With r2SCAN+rVV10, we obtain for a (101)-oriented Ta5Ge3 surface [I4/mcm] a vacuum work function of 3.89 eV.
With r²SCAN, we obtain for a (210)-oriented Heusler Co2MnSb surface [Fm-3m] a vacuum work function of 4.12 eV.
Calculations on a (210)-oriented CsCl-type ruthenium monosilicide surface with r2SCAN+rVV10 yield a vacuum work function of 4.79 eV.
Calculations on the (0001) surface of Ta2CTe2 [P-3m1] with LDA yield a vacuum work function of 4.52 eV.
With RPBE, we obtain for the (211) surface of B2 FeCo [Pm-3m] a vacuum work function of 4.11 eV.
With r²SCAN, we obtain for a (113)-oriented Pd13Al2 surface [P-1] a vacuum work function of 5.05 eV.
With r²SCAN, we obtain for a (11-20)-oriented Zr2ZnAl3 surface [R-3m] a vacuum work function of 4.20 eV.
Calculations on a (201)-oriented Nb6FeRh surface [Pm-3] with r²SCAN yield a vacuum work function of 4.05 eV.
Calculations on a (101)-oriented CaPtSn surface [Pnma] with r²SCAN yield a vacuum work function of 3.10 eV.
With r2SCAN+rVV10, we obtain for a (201)-oriented Y3ZrN4 surface [Cmmm] a vacuum work function of 1.91 eV.
With r²SCAN, we obtain for a (100)-oriented YZr4N4 surface [I4/m] a vacuum work function of 2.67 eV.
With r²SCAN, we obtain for the (010) surface of Ca2Au3 [Immm] a vacuum work function of 3.83 eV.
Calculations on a (105)-oriented SrCu2As2 surface [I4/mmm] with r2SCAN+rVV10 yield a vacuum work function of 3.55 eV.
With PBEsol, we obtain for the (021) surface of NbPt3 [Pmmn] a vacuum work function of 5.11 eV.
With r²SCAN, we obtain for a (001)-oriented Mg7Pd2Ga2 surface [C2/m] a vacuum work function of 3.59 eV.
Calculations on a (010)-oriented C49 titanium disilicide surface with r2SCAN+rVV10 yield a vacuum work function of 4.25 eV. Measurements on TiSi2 (Fddd) find a work function of 4 eV (approximate mid-value of reported values).
Calculations on a (01-12)-oriented Co3Al3Si surface [R-3m] with r²SCAN yield a vacuum work function of 4.51 eV.
With r2SCAN+rVV10, we obtain for a (130)-oriented zirconium digermanide surface [Cmcm] a vacuum work function of 4.22 eV.
With r²SCAN, we obtain for a (10-17)-oriented ordered DySe0.5S0.5 surface [R-3m] a vacuum work function of 3.21 eV.
With r2SCAN+rVV10, we obtain for a (130)-oriented LaYbSe3 surface [Cmcm] a vacuum work function of 4.41 eV.
With r²SCAN, we obtain for a (112)-oriented CaMgAl surface [Imma] a vacuum work function of 3.60 eV.
With r²SCAN, we obtain for a (10-11)-oriented hcp lanthanum surface [P63/mmc] a vacuum work function of 2.91 eV. As measured, La (phase not stated) has a work function of 3.3 eV (thermionic).
Calculations on a (001)-oriented Sc2Nb3Si3 surface [Cmcm] with r²SCAN yield a vacuum work function of 3.44 eV.
Calculations on the (013) surface of Gd2Co2Al [Immm] with r²SCAN yield a vacuum work function of 3.54 eV.
Calculations on the (001) surface of Ba3Nb2O7 [I4/mmm] with r²SCAN yield a vacuum work function of 1.96 eV.
Calculations on a (20-1)-oriented MnVTe3 surface [P21/m] with r2SCAN+rVV10 yield a vacuum work function of 5.07 eV.
With r²SCAN, we obtain for a (10-13)-oriented MgPtCd surface [P63/mmc] a vacuum work function of 4.16 eV.
With r²SCAN, we obtain for a (01-18)-oriented V5Ga2C3 surface [R-3m] a vacuum work function of 3.79 eV.
Calculations on the (01-18) surface of Ti3MnCo4 [R-3m] with r²SCAN yield a vacuum work function of 4.44 eV.
With r²SCAN, we obtain for a (110)-oriented NiPtAl2 surface [P4/mmm] (spin polarization neglected) a vacuum work function of 4.87 eV.
With r2SCAN+rVV10, we obtain for the (211) surface of La2AlGe2 [Immm] a vacuum work function of 3.43 eV.
Calculations on the (001) surface of CaRh2Ge2 [I4/mmm] with LDA yield a vacuum work function of 2.59 eV.